DFT results

formula	system	method	d(Si–H) of the new bond in the product [angstrom]
silicon (100)-(2×1) with a single hydrogen on each dimer atom	etch step (*Ge)(*Si)(*SiH)SiH + H(g) → (*Ge)(*Si)SiH2 + *SiH• (H• breaking the Si-Si dimer bond; Ge in place of one of the site's Si neighbours), simulation cell with a 1.18 nm² cross-section parallel to the surface	r2SCAN+rVV10	1.49